DFT results

rVV10 gives HfZrTiS6 (space group Cm, No. 8) a reciprocal of the direction-averaged inverse hole effective mass of 0.647 m_0.
r2SCAN meta-GGA predicts that Mo5Si3 (space group C2/c) has a density of states within about 0.4 eV of the Fermi energy of 0.609 states/eV per atom.
r2SCAN meta-GGA gives a Pd2Ni2Zn3(10-11) slab (space group R-3m, No. 166) (film thickness 7.0 Å) a surface energy σ of 1.68 J/m^2.
HSE06 hybrid DFT predicts that a Rh3PtAl4(110) slab (space group P4/mmm, No. 123) (film thickness 8.3 Å) has a density of states within about 0.2 eV of the Fermi energy of 0.275 states/eV per atom.
r2SCAN+SOC predicts that Sc4Ag2ZnGa (space group R-3m, No. 166) (remark: doubtful: it includes the strain energy of another functional's geometry) has a ΔH_f of -0.43 eV atom⁻¹.
PBEsol+DMFT predicts that a Mn-on-Pt substitution (Mn_Pt) (5-fold site) in MoPt2Si3 (space group Pmc21, No. 26) (doped with 25% manganese) has a highest long-lived on-site d-electron moment in the paramagnetic (PM) phase of 2.546 Bohr magnetons and a max. instantaneous d moment of 2.896 Bohr magnetons.
r2SCAN+SOC gives a Pd3Au4Cu(010) slab (space group C2/m, No. 12) (film thickness 8.0 Å) a vacuum work function of 5.26 eV.
rVV10 gives a Te-on-I substitution (Te_I) in SbSI (antimony sulfide iodide) (space group C2/m, No. 12) (1/12 substitution) (remark: doubtful: the moment doesn't fit the electron count, so bands are partly filled on this k-mesh) a computed largest spacing between adjacent energy levels near the Fermi level of 0.974 eV and a computed HOMO-LUMO gap of 0.000 eV. Experiment gives undoped SbSI (phase not stated) a band gap of 2.0 eV (approximate value).